First-principles data

Compound	Case	Method	Remark	Result
N_O near the a-HfO$_2$/a-In$_3$GaZn$_2$O$_8$ interface	6.4 Å into the amorphous In3GaZn2O8 from interface 1	HISS	one site in one model; a metastable level in HSE06; includes a wider rearrangement of the stack; the same calculation in HSE06 missed its lab check	transition level above valence band of amorphous In3GaZn2O8 (+1/0) 1.91 eV
magnesium on the indium site with added hydrogen near the interface of a-Al$_2$O$_3$ on a-In$_3$GaZn$_2$O$_8$	2.4 Å into the amorphous In3GaZn2O8 from interface 1	TASK	one site in one model; one charge is only metastable; the glass itself may hold the carrier; the same calculation in HSE06 missed its lab check	transition level above valence band of amorphous In3GaZn2O8 (+2/0) -0.24 eV; transition level above valence band of amorphous In3GaZn2O8 (+1/0) -0.63 eV